Calculated properties

Task: estimate the r2SCAN result for the zirconium titanium sulfide Zr2TiS6 (space group P-3m1).
Answer: density of states within about 0.2 eV of the Fermi energy 0.263 states/eV per atom